Computed values

Si-H cleavage by HF$_2$⁻(aq) in SiH(SiH$_3$)$_2$-H (cluster model for Si), 1 extra explicit H2O, etchant concentration 1 mol/L, stepwise via adduct; ωB97M-V/C-PCM//B3LYP-D4 (remark: this method missed its lab check; rough, as its top isn't a saddle; with so few waters the barrier may be far off); log10 of the pseudo-first-order Eyring rate constant per bond in s⁻¹ at 25 °C and 1 mol/L etchant: -1.9
aqueous cleavage of the Si-H bond of Si(CH3)3-H (a cluster model of hydrogen-rich SiC or SiCO) by water, pure water, 3 explicit water molecules added, direct reaction, no adduct formed; PBE0-D3(BJ)/SMD//B3LYP-D4 (remark: this method missed its lab check; the change with temperature is unreliable); log10 of the reaction rate per bond in 1/s from the Eyring equation for pure water at 80 °C: -11.9; log10 of the reaction rate per bond in 1/s from the Eyring equation for pure water at 160 °C: -8.4
the aqueous cleavage of the Si-N bond of SiF3-NHSi(CH3)3 (a cluster model of SiCN) by HF, 3 further explicit waters, etchant at 1 mol/L, associative path; LC-ωPBE-D3(BJ)/SMD//B3LYP-D4 (remark: this method missed its lab check; the change with temperature is unreliable; ωB97M-V's Si-N barriers are far below those from measured etch rates); log10 of the pseudo-first-order Eyring rate constant per bond in s⁻¹ at 80 °C and 1 mol/L etchant: 2.5
neutral Si–O bond hydrolysis in Si(OH)$_2$F–OSi(OH)$_3$ (SiO$_2$ cluster model) in water, etchant at 1 mol/L, no additional explicit waters, associative path; DLPNO-CCSD(T)/CBS//B3LYP-D4 plus ωB97M-V/SMD solvation (remark: this method missed its lab check; the change with temperature is unreliable); log10 of the reaction rate per bond in 1/s from the Eyring equation for pure water at 80 °C: -8.0; log10 of the reaction rate per bond in 1/s from the Eyring equation for pure water at 160 °C: -5.1
acid hydrolysis of the Sc–O bond in the Sc$_2$O$_3$ cluster model ScCl$_2$(H$_2$O)-OSc(OH)$_2$(H$_2$O) by aqueous H$_3$O⁺, hydrolysis reaction, 3 additional explicit waters, etchant concentration 1 mol/L; ωB97M-V/C-PCM//B3LYP-D4 (remark: this method missed its lab check; the change with temperature is unreliable; the metal has fewer neighbors than in many solids, so may react far more easily than its film; the metal may hold too few waters; ωB97M-V's barriers on metals are below measured ones; forms with a further bridge, which can be much lower, were left out); log10 of the pseudo-first-order Eyring rate constant per bond in s⁻¹ at 80 °C and 1 mol/L etchant: 2.8; log10 of the pseudo-first-order Eyring rate constant per bond in s⁻¹ at 160 °C and 1 mol/L etchant: 4.5
the aqueous cleavage of the Si-Si bond of SiF3-SiH3 (a cluster model of silicon) by water (helped by H3PO4), 3 further explicit waters, etchant at 1 mol/L, associative path; r2SCAN-D4/SMD//B3LYP-D4 (remark: this method missed its lab check; the change with temperature is unreliable); log10 of the pseudo-first-order Eyring rate constant per bond in s⁻¹ at 80 °C and 1 mol/L etchant: -4.4; log10 of the pseudo-first-order Eyring rate constant per bond in s⁻¹ at 160 °C and 1 mol/L etchant: -3.1
Si-Si bond oxidation in an aqueous medium with ClO⁻ as the oxidant (silicon represented by a Si(SiH$_3$)$_3$-SiH$_3$ cluster), extra explicit H2O: 3, etchant: 1 mol/L, reaction type: multistep oxidation; r2SCAN-D4/SMD//B3LYP-D4 (remark: this method missed its lab check; the change with temperature is unreliable; only the oxidant's O transfer was searched, and its Cl transfer may be much faster); log10 of the pseudo-first-order Eyring rate constant per bond in s⁻¹ at 80 °C and 1 mol/L etchant: 5.1
wet acid-etch step hydrolysing the Sc-O bond of Sc(OH)$_2$(H$_2$O)-OSi(OH)$_3$, a cluster model of Sc silicate, with H$_3$O⁺ in water, hydrolysis reaction, 3 additional explicit waters, etchant concentration 1 mol/L; LC-ωPBE-D3(BJ)/SMD//B3LYP-D4 (remark: this method missed its lab check; the change with temperature is unreliable; the metal has fewer neighbors than in many solids, so may react far more easily than its film; the metal may hold too few waters; ωB97M-V's barriers on metals are below measured ones; forms with a further bridge, which can be much lower, were left out); log10 of the pseudo-first-order Eyring rate constant per bond in s⁻¹ at 80 °C and 1 mol/L etchant: 4.7; log10 of the pseudo-first-order Eyring rate constant per bond in s⁻¹ at 160 °C and 1 mol/L etchant: 6.0
HF-induced splitting of Ga(OH)$_2$(H$_2$O)-AsH$_2$ (GaAs model cluster) at its Ga–As bond under aqueous conditions, with 1 additional explicit H₂O, etchant 1 mol/L, path beginning with the incoming ligand binding to the metal; PBE0-D3(BJ)/SMD//B3LYP-D4 (remark: this method missed its lab check; the change with temperature is unreliable; the metal has fewer neighbors than in many solids, so may react far more easily than its film; the metal may hold too few waters; ωB97M-V's barriers on metals are below measured ones); log10 of the pseudo-first-order Eyring rate constant per bond in s⁻¹ at 80 °C and 1 mol/L etchant: 3.2
Ge-Ge bond oxidation of GeH$_2$(OH)-GeH$_3$ (germanium cluster model) by peracetic acid with HF in aqueous solution, 3 more explicit waters, c(etchant) = 1 mol/L, etchant preassembled, oxidation in multiple steps; ωB97M-V/C-PCM//B3LYP-D4 (remark: this method missed its lab check; the change with temperature is unreliable; probably too high, as this functional overestimates saddles with a long O-O bond; ωB97M-V's barriers for Ge and SiGe are far above those from measured etch rates); per-bond log10 TST rate (rate in s⁻¹) for 1 M preassociated etchant at T = 80 °C: -4.7
the aqueous cleavage of the Si-Si bond of SiF3-SiF3 (a cluster model of silicon) by HF2⁻, 3 further explicit waters, etchant at 1 mol/L, associative path; LC-ωPBE-D3(BJ)/SMD//B3LYP-D4 (remark: this method missed its lab check; the change with temperature is unreliable); log10 of the pseudo-first-order Eyring rate constant per bond in s⁻¹ at 80 °C and 1 mol/L etchant: 4.4
the aqueous oxidation of the Ge-Ge bond of GeH-Ge at a corner of a ten-atom cage cut from germanium and capped with H, as on a (111) face (a cluster model of germanium) by H2O2, 3 further explicit waters, etchant at 1 mol/L, one-step oxidation; LC-ωPBE-D3(BJ)/SMD//B3LYP-D4 (remark: this method missed its lab check; the change with temperature is unreliable; B3LYP-D4 and ωB97M-V disagree, so the saddle may be misplaced; ωB97M-V's barriers for Ge and SiGe are far above those from measured etch rates); log10 of the pseudo-first-order Eyring rate constant per bond in s⁻¹ at 80 °C and 1 mol/L etchant: -19.2